[transition-state theory on r²SCAN+rVV10 (no better than guessing on published processes)] amorphous WO3 with 4.1 OH per nm² (a model of tungsten's native oxide) versus amorphous HfO2 with 6.7 OH per nm², initial uptake of MoO2Cl2 after the inhibitor acetylacetone (enol) (100 Pa; a layer with a one-molecule gap in each cell wherever it stays), precursor at 10 Pa (remark: this method missed its lab check on sticking probabilities; first steps on ideal surfaces, not a film's selectivity; one patch of a glass that a learned potential made; the limits are for a further step that takes 1 s or no time; this approach missed its lab check on selectivity; uptake on HfO2 is rough; uptake on oxidised W is rough): lower bound on log10 of the oxidized W:HfO2 uptake-rate ratio at 250 °C = -2.3, lower bound on log10 of the oxidized W:HfO2 uptake-rate ratio at 400 °C = -2.7, upper limit of the base-10 logarithm of the uptake rate on oxidised tungsten relative to HfO2 at 250 °C = -0.5, upper limit of the base-10 logarithm of the uptake rate on oxidised tungsten relative to HfO2 at 400 °C = -1.3